DFT results

At the LAK on r2SCAN geometries level, an O atom (bonded to 2 In and 1 Ga; to 3 In and 1 Ga without the defect; 3.28 Å from the defect) at interstitial H (charge -1; as H on metal; nearest metals In at 1.8 Å, In at 2.1 Å, Zn at 3.0 Å, In at 3.1 Å and In at 3.4 Å) in amorphous multicomponent oxide with In, Ga and Zn cations in a mole ratio of 4:1:1 (remark: such values missed their lab check; a learned potential made the glass; usually not the lowest form at this charge) shows a quadrupole coupling C_Q of ¹⁷O of 3.50 MHz.
According to LAK on r2SCAN geometries, an O atom (bonded to 1 In and 2 Ga; 2.91 Å from the defect) at interstitial H (charge +1; as a hydroxyl; nearest metals Ga at 2.5 Å, In at 2.6 Å, Ga at 2.7 Å, Ga at 2.8 Å and In at 3.2 Å) in amorphous In-Ga oxide (In:Ga = 1:2) (remark: such values missed their lab check; a learned potential made the glass) has a quadrupole coupling C_Q of ¹⁷O of 5.81 MHz.
At the LAK on r2SCAN geometries level, an O atom (bonded to 2 In and 1 Ga; 3.53 Å from the defect) at an O vacancy (charge 0; the missing O was bonded to 2 Ga and 1 Zn; nearest metals Ga at 1.0 Å, Ga at 2.0 Å, Zn at 2.4 Å, Zn at 3.1 Å and Zn at 3.6 Å) in amorphous In-Ga-Zn oxide (In:Ga:Zn = 1:3:6) (remark: such values missed their lab check; a learned potential made the glass) shows a quadrupole coupling C_Q of ¹⁷O of 2.77 MHz.
At the LAK on r2SCAN geometries level, an O atom (bonded to 1 Ga and 2 Zn; 1.67 Å from the defect) at interstitial H (charge +1; as a hydroxyl; nearest metals Zn at 2.4 Å, Ga at 2.4 Å, Zn at 2.5 Å, Zn at 2.7 Å and Ga at 2.9 Å) in amorphous Ga-Zn oxide (Ga:Zn = 1:2) (remark: such values missed their lab check; a learned potential made the glass; the sign means little, as η is near 1) shows a quadrupole coupling C_Q of ¹⁷O of -2.37 MHz.
According to r2SCAN, an O atom (bonded to 2 In, 1 Ga and 1 Zn; 3.18 Å from the defect) at an O vacancy (charge +2; the missing O was bonded to 2 In and 2 Ga; nearest metals In at 2.2 Å, Ga at 2.3 Å, Ga at 2.4 Å, In at 2.7 Å and Ga at 3.3 Å) in amorphous InGaZnO4 (remark: such values missed their lab check; a learned potential made the glass) has a quadrupole coupling C_Q of ¹⁷O of 2.17 MHz and a field-gradient asymmetry η of 0.22.
At the HSE06 on r2SCAN geometries level, an O atom (bonded to 1 In and 3 Zn; 3.11 Å from the defect) at interstitial H (charge -1; as a hydroxyl; nearest metals Zn at 2.2 Å, Zn at 2.4 Å, In at 2.5 Å, Zn at 2.7 Å and In at 2.7 Å) in amorphous multicomponent oxide with In, Ga and Zn cations in a mole ratio of 5:1:6 (remark: such values missed their lab check; a learned potential made the glass; it may ionize in a larger cell; metals trap two of the electrons, and in HSE06 such forms are almost never as stable as charge +1; the sign means little, as η is near 1) shows a quadrupole coupling C_Q of ¹⁷O of -3.54 MHz.
According to LAK on r2SCAN geometries, an O atom (bonded to 4 In at 2.06 to 2.46 Å) in amorphous In-Zn oxide (In:Zn = 5:1) (defect-free, quenched sample 5) (remark: such values missed their lab check; a learned potential made the glass) has a quadrupole coupling C_Q of ¹⁷O of -3.08 MHz.
At the LAK on r2SCAN geometries level, an O atom (bonded to 2 In and 2 Ga; 3.95 Å from the defect) at an O vacancy (charge 0; the missing O was bonded to 1 In and 2 Ga; nearest metals Ga at 1.5 Å, In at 2.1 Å, Ga at 2.1 Å, In at 3.0 Å and In at 3.5 Å) in In-Ga-O in the amorphous phase (In:Ga at. ratio 2:1) (remark: such values missed their lab check; a learned potential made the glass) shows a quadrupole coupling C_Q of ¹⁷O of -2.24 MHz.
At the HSE06 on r2SCAN geometries level, an O atom (bonded to 4 Zn; 3.04 Å from the defect) at an O vacancy (charge +2; the missing O was bonded to 1 In and 3 Zn; nearest metals Zn at 2.2 Å, In at 2.3 Å, Zn at 2.3 Å, Zn at 2.5 Å and Zn at 3.3 Å) in In-Zn-O in the amorphous phase (In:Zn at. ratio 1:5) (remark: such values missed their lab check; a learned potential made the glass) shows a quadrupole coupling C_Q of ¹⁷O of 2.46 MHz.
At the r2SCAN level, an O atom (bonded to 3 In and 1 Zn; 3.60 Å from the defect) at interstitial H (charge -1; as a hydroxyl; nearest metals Zn at 2.4 Å, Zn at 2.7 Å, Zn at 2.7 Å, In at 2.8 Å and In at 2.9 Å) in In-Zn-O in the amorphous phase (In:Zn at. ratio 2:1) (remark: such values missed their lab check; a learned potential made the glass; it may ionize in a larger cell; metals trap two of the electrons, and in HSE06 such forms are almost never as stable as charge +1; includes a lasting rearrangement of the glass; the sign means little, as η is near 1) shows a quadrupole coupling C_Q of ¹⁷O of 2.16 MHz and a field-gradient asymmetry η of 0.94.
At the LAK on r2SCAN geometries level, an O atom (bonded to 3 Ga; 3.70 Å from the defect) at interstitial H (charge +1; as a hydroxyl; nearest metals Ga at 2.3 Å, Ga at 2.5 Å, Ga at 2.6 Å, Ga at 3.0 Å and Ga at 3.2 Å) in In-Ga-O in the amorphous phase (In:Ga at. ratio 1:5) (remark: such values missed their lab check; a learned potential made the glass) shows a quadrupole coupling C_Q of ¹⁷O of 5.52 MHz.
According to r2SCAN, an O atom (bonded to 3 In; 3.59 Å from the defect) at an O vacancy (charge 0; the missing O was bonded to 2 In and 2 Zn; nearest metals In at 1.5 Å, Zn at 1.9 Å, Zn at 2.4 Å, In at 2.5 Å and Zn at 2.9 Å) in In-Zn-O in the amorphous phase (In:Zn at. ratio 1:2) (remark: such values missed their lab check; a learned potential made the glass; includes a lasting rearrangement of the glass) has a quadrupole coupling C_Q of ¹⁷O of 4.62 MHz and a field-gradient asymmetry η of 0.32.